Computed values

Calculations on the gas-phase reaction Ba(OEt)2 → Ba(OEt) + OEt with a collision-limit estimate on PBE0-D3(BJ) (remark: not checked against measurements) yield a log₁₀ of the upper-bound high-pressure-limit rate coefficient in s⁻¹ at 200 °C of -21.7, a log₁₀ of the upper-bound high-pressure-limit rate coefficient in s⁻¹ at 300 °C of -14.6 and a log₁₀ of the upper-bound high-pressure-limit rate coefficient in s⁻¹ at 400 °C of -9.7.
With B3LYP-D4/C-PCM, we obtain for H2PO4⁻-promoted hydrolytic scission of the Si–N bond of the Si3N4 model cluster SiF3-NHSiH3 in water (plus 3 explicit H2O, etchant conc. 1 M, proceeding associatively) (remark: this method missed its lab check; ωB97M-V's Si-N barriers are far below those from measured etch rates) a G(top) − G(bottom) at 25 °C for the two points that set the ωB97M-V barrier of 45.8 kJ/mol.
With PBEsol ΔSCF on r2SCAN+rVV10 geometries, we obtain for an As atom (bonded to 3 H, and to Si of the surface) of intact adsorbed AsH3 on adsorbate-free Si(100) with buckled Si-Si dimers in a p(2×2) arrangement (adsorbed at an areal density of 0.85/nm²) (remark: its lab check passed, but had no case like this; its calibration, in a metal, may not carry over; at best metastable, as a reacted form is lower) a BE(As 3d5/2) relative to E_vac of the surface prior to adsorption (single-line experimental calibration) of 48.43 eV.
With LDA on r2SCAN geometries, we obtain for glide on (111) with slip vector 1/2[1-10] in cubic iridium (Ir) (space group #225) (remark: not checked against measurements) an unstable SFE with out-of-plane relaxation only of 1357 mJ/m².
With LAK on r2SCAN geometries, we obtain for a Ga atom (bonded to 4 O at 1.83 to 1.92 Å) in a-InGaZnO4 obtained at a quenching rate of 3 K ps⁻¹ (quenched, defect-free, sample ID 7) (remark: such values missed their lab check; a learned potential made the glass) a C_Q(⁷¹Ga) of 21.3 MHz.
Calculations on CH3CH2CH2C* dissociation to CH3CH2CHC* + H* at the (0001) surface of cobalt with r2SCAN+rVV10//rev-vdW-DF2 (remark: the same calculation in rev-vdW-DF2 missed its lab check) yield an Ea from the adsorbed reactant of 0.51 eV.
With harmonic transition-state theory on r2SCAN+rVV10//rev-vdW-DF2, we obtain for Zn(C2H5)(acac)(a) → Zn(C2H5)(a) + acac(a) on copper(111) (acac: acetylacetonate) (remark: the same calculation in rev-vdW-DF2 missed its lab check on barriers) a log10 of the forward rate coefficient in s⁻¹ at 200 °C of 9.6, a log10 of the forward rate coefficient in s⁻¹ at 300 °C of 10.2, a log10 of the forward rate coefficient in s⁻¹ at 400 °C of 10.6, a log10 of the reverse rate constant in s⁻¹ at 300 °C, per site at unit coverages of 11.7 and a log10 of the reactive sticking probability at 300 °C of 0.0.
Calculations on (Be, O)-codoped AlN in the layered hexagonal structure (buckling fixed at zero, 8.33% cation and 8.33% anion substitution, respectively) (fully relaxed Al44Be4N44O4 supercell, one special quasi-random structure) with r2SCAN+rVV10 yield an effective coordination number (ECN) of Al of 4.7, an average bond length of Al of 1.933 Å, an effective coordination number (ECN) of Be of 3.4, an average bond length of Be of 1.795 Å, an effective coordination number (ECN) of N of 4.6 and an average bond length of N of 1.923 Å.
Calculations on breakdown of CHC already adsorbed on ruthenium (10-15) into CH* and adsorbed C with rev-vdW-DF2 yield a transition-state C–C bond length for the bond being broken of 2.31 Å, an absolute value of the transition-state imaginary frequency, frozen slab of 153 cm^-1, a transition-state net Bader charge of the adsorbate of -0.96 e and a ZPVE correction to the forward barrier height of -0.04 eV.
With harmonic transition-state theory on r2SCAN+rVV10//rev-vdW-DF2, we obtain for the reaction CCHCHCC* → CCHCHC* + C* on Rh(211) (remark: the same calculation in rev-vdW-DF2 missed its lab check on barriers; the slab's lower magnetic state isn't used) a log10 of the forward rate coefficient in s⁻¹ at 200 °C of -0.4, a log10 of the forward rate coefficient in s⁻¹ at 300 °C of 2.0, a log10 of the forward rate coefficient in s⁻¹ at 400 °C of 3.7 and a log10 of the reverse rate constant in s⁻¹ at 300 °C, per site at unit coverages of -2.3.
Calculations on an O atom (bonded to 3 In; 3.02 Å from the defect) at an O vacancy (charge +2; the missing O was bonded to 3 In and 1 Zn; nearest metals In at 2.3 Å, In at 2.3 Å, Zn at 2.6 Å, In at 2.6 Å and In at 3.7 Å) in In-Ga-Zn oxide (amorphous, 5:1:3 metal atomic ratio) with LAK on r2SCAN geometries (remark: such values missed their lab check; a learned potential made the glass) yield an oxygen-17 quadrupolar coupling C_Q of 3.77 MHz.
With HSE06-D3//r2SCAN+rVV10, we obtain for atomic H adsorbed on α-cristobalite SiO2(101) with 4.9 single silanols per nm² (areal density of adsorbates: 0.61 nm⁻²) (remark: the same calculation in r2SCAN+rVV10 missed its lab check) a binding energy to the surface (negative if bound) of -0.04 eV and an adsorption energy per half H2 molecule consumed, free H2 as reference of 2.22 eV.
Calculations on a N substitutional on O (NO) in monoclinic hafnium(IV) oxide (space group #14) (4-fold Hf-coordinated O site, mean distance 2.20 Å, total magnetic moment 1 μB for q = 0 and 0 μB for q = -1, metastable configuration for q = 0) with r2SCAN meta-GGA (remark: one charge is never the lowest (negative U); this method missed its lab check) yield a (0/-) acceptor level above the valence band of 0.79 eV and a (0/-) acceptor level below the conduction band of 3.80 eV.
With HISS, we obtain for a regular C-C bond with added F near the interface of SiO2 on the polar faces of 4H-SiC (model 4) (1.1 Å into the 4H-SiC from interface 1, the Si face, (0001), of 4H-SiC against SiO2) (remark: one site in one model; a metastable level in HSE06; the passivant doesn't stay bonded at the defect; the defect moves or rebonds away from this site; the same calculation in HSE06 missed its lab check) a position of the +1/0 charge transition level relative to the valence-band maximum of 4H-SiC of 1.67 eV and a position of the 0/-1 charge transition level relative to the valence-band maximum of 4H-SiC of 1.18 eV.
Calculations on the gas-phase dissociation Hf(NMe2)2(OiPr) → Hf(NMe2)2 + OiPr with ωB97M-V//ωB97X-D3(BJ) (remark: not checked against measurements) yield a D_0 of 4.94 eV.
Calculations on wurtzite AlN alloyed with Mg and Mo at 12.5% and 4.17% of the cation sites, respectively (fully relaxed Al40Mg6Mo2N48 supercell, one special quasi-random structure) with r2SCAN+rVV10 yield a mean BEC of Al perpendicular to c of 2.59 e, a Z*33(Al), mean, with axis 3 along c of 2.74 e, a mean BEC of Mg perpendicular to c of 1.83 e, a Z*33(Mg), mean, with axis 3 along c of 2.11 e, a mean BEC of Mo perpendicular to c of 3.28 e and a Z*33(Mo), mean, with axis 3 along c of 4.32 e.
Calculations on an O atom (neighbours Zn at 2.06 Å (which has 4 O), In at 2.09 Å (4 O), In at 2.12 Å (5 O); 2.04 Å from the defect) at an O vacancy (charge +2; the missing O was bonded to 4 In; nearest metals In at 1.8 Å, In at 2.2 Å, In at 2.2 Å, In at 2.8 Å and In at 3.6 Å) in amorphous In-Ga-Zn oxide (In:Ga:Zn = 5:1:6) with LAK ΔSCF on r2SCAN geometries (remark: not checked against measurements; a learned potential made the glass; includes a lasting rearrangement of the glass; without the cell's charged background, about 0.2 eV higher per unit of positive charge) yield a XPS chemical shift ΔEb of the O 1s level relative to its mean in the defect-free film of 0.24 eV.
Calculations on an Au interstitial defect (Au_i) in beta-trisilicon tetranitride (space group #176) (charge -2, spin 1/2, about Cs symmetry, nucleus: Si with 4 N at 1.74 to 1.79 Å, 2.92 Å from the atom with the most spin) with DD-PBE0 on HSE06 geometries (remark: this charge is never the stable one) yield a ∫(ρ↑ − ρ↓) dV over the atom's Voronoi cell of 0.007 electrons.
Calculations on C2H5* dissociation to CH3CH* + H* at the (111) surface of molybdenum with RPBE//rev-vdW-DF2 yield an Ea from the adsorbed reactant of 0.70 eV.
With DFT (PBEsol), we obtain for randomly distributed Si vacancies in orthorhombic hafnium disilicide (HfSi2) (space group #63) (5.9 defects per 100 lattice sites, i.e. 9% of the Si sublattice) a density of states at the Fermi level of 0.30 states/(eV atom).
Calculations on SiBrCH3(ads) → CH3(ads) + SiBr(ads) on hexagonal MoSi2(10-11) (Si termination) with harmonic transition-state theory on r2SCAN+rVV10//rev-vdW-DF2 (remark: the same calculation in rev-vdW-DF2 missed its lab check on barriers) yield a log10 of the forward rate coefficient in s⁻¹ at 200 °C of 0.2, a log10 of the forward rate coefficient in s⁻¹ at 300 °C of 2.4, a log10 of the forward rate coefficient in s⁻¹ at 400 °C of 3.9 and a log10 of the reverse rate constant in s⁻¹ at 300 °C, per site at unit coverages of -0.1.
Calculations on the gas-phase reaction Ni(dmamp)2 + H2O → Ni(OH)(dmamp) + Hdmamp (dmamp: 1-dimethylamino-2-methyl-2-propoxo) with r2SCAN-D4//PBE0-D3(BJ) (remark: not checked against measurements; the saddle lies below the separated products; a ground state's spin is unsure; the program warned about an electronic state; the products need a change of spin; the barrier from the reactants' complex may be much higher) yield a HTS − ΣH(separated reactants) at 298 K, one step of 35.0 kJ/mol.
With ωB97M-V//ωB97X-D3(BJ), we obtain for the appearance of H⁺ from gaseous AlH(OH) under electron impact (co-products: Al(OH) + 2 e⁻) (remark: not checked against measurements) a thermodynamic threshold energy at 0 K of 14.76 eV.
With PBE0-D3(BJ) on r2SCAN+rVV10 geometries, we obtain for the reaction Al-O + H2O → Al-OH + H-O of one molecule with one Al-O bond in HfAl2O5 in non-crystalline form (at one typical 1.77 Å bond of the attacked AlO4 unit, leaving O shared by 2 Al and 1 Hf, its other bonds at 113° and 142° to this one) (remark: barely checked against measurements; a learned potential made the glass; other bonds change too; probably about 0.2 eV too low, to judge by coupled cluster on molecules; the search is unsure in glasses with a metal; the attacked bond doesn't fully break; a higher saddle may lie on the way) a TS energy (relative to the isolated molecule and bare glass) of 1.32 eV.
Calculations on the gas-phase reaction B(NEtMe)3 → BH(NEtMe)2 + MeN=CHMe with transition-state theory on PBE0-D3(BJ) (remark: not checked against measurements) yield a log10[k∞(200 °C)/s⁻¹] of -17.0, a log10[k∞(300 °C)/s⁻¹] of -11.6 and a log10[k∞(400 °C)/s⁻¹] of -7.7.
With LAK on r2SCAN geometries, we obtain for an O atom (bonded to 3 In; 2.85 Å from the defect) at an O vacancy (charge 0; the missing O was bonded to 1 In and 2 Ga; nearest metals Ga at 2.0 Å, In at 2.1 Å, Ga at 2.3 Å, In at 2.4 Å and In at 3.2 Å) in amorphous ternary oxide containing indium and gallium in a mole ratio of 2 to 1 (remark: such values missed their lab check; a learned potential made the glass) an oxygen-17 quadrupolar coupling C_Q of -2.01 MHz.
Calculations on the aqueous conversion of [Cu(HS)(H2O)4]⁺ (square pyramidal, doublet) to [Cu(HS)(H2O)3]⁺ (square planar, doublet) (balanced by liquid water; ligand, in any protonation state: sulfide) with PBE0-D3(BJ)/SMD//B3LYP-D4 with no outer waters (remark: not checked against measurements) yield a standard ΔG at 25 °C of 6.8 kJ/mol.
With ωB97M-V without VV10//ωB97X-D3(BJ), we obtain for gaseous TiCl2(OH)2 (name: dichlorodihydroxotitanium) (remark: not checked against measurements) a mean electronic polarisability at zero frequency of 11.0 Å^3.
With r2SCAN+rVV10//rev-vdW-DF2, we obtain for Al–ligand bond scission in Al(N(CH3)2)3* giving Al(N(CH3)2)2* + N(CH3)2* on the Al/Ir termination of IrAl(110) (remark: this method puts whole depositions too far uphill) an energy change of the surface reaction, each species adsorbed on its own of -0.28 eV.
Calculations on gaseous i-Si4H10 (name: isotetrasilane) with ωB97M-V without VV10//ωB97X-D3(BJ) (remark: not checked against measurements) yield a mean electronic polarisability at zero frequency of 18.4 Å^3.
Calculations on one impact of a neutral 25 eV Ar atom on Si0.5Ge0.5(100)-(2×1):Cl surface with one Cl bonded to each dimer atom (incident along the normal, on a line that passes 0.53 Å from Cl 2.0 Å above the top and 1.22 Å from Ge at the top, slab at 0 K, depths below the host's highest atom, negative above it) with r2SCAN molecular dynamics (remark: one trajectory, not a mean) yield a distance of the incident particle from the nearest target atom 1.2 fs into the simulation of 3.66 Å, a distance of the incident particle from the nearest target atom 7.1 fs into the simulation of 3.02 Å, a distance of the incident particle from the nearest target atom 13 fs into the simulation of 2.39 Å, a distance of the incident particle from the nearest target atom 19.3 fs into the simulation of 1.82 Å, a distance of the incident particle from the nearest target atom 25.7 fs into the simulation of 1.61 Å and a distance of the incident particle from the nearest target atom 29.6 fs into the simulation of 1.77 Å.
With r2SCAN+rVV10, we obtain for the reaction SiH2Cl* + H* → SiH2* + HCl(g) (elimination from an adsorbed fragment; the group's Cl leaves with the other site's H) at neighbouring atoms of two dimers in one row (Ge-SiH2Cl and Ge-H) on otherwise H-terminated Ge(001)-(2×1) (periodic surface cell, 2.56 nm²) a R(Cl-H) in the transition-state geometry, new bond of 1.38 Å, a TS bond length of the Si–Cl bond that is cleaved of 3.08 Å, a TS bond length of the Ge–H bond that is cleaved of 2.18 Å and a lower bound on the imaginary vibrational wavenumber of the transition state of 102 cm^-1.